First-principles data

Zn3Sr4Sb8 (I-42m)
functional: r2SCAN+rVV10
mean Bader charge (Sr): 1.40 e
mean Bader charge (Zn): 0.22 e
mean Bader charge (Sb): -0.78 e

OsInCa2O6 (P21/c)
functional: DFT (r2SCAN)
mean Bader charge (Ca): 1.60 e
mean Bader charge (In): 1.98 e
mean Bader charge (Os): 2.34 e
mean Bader charge (O): -1.25 e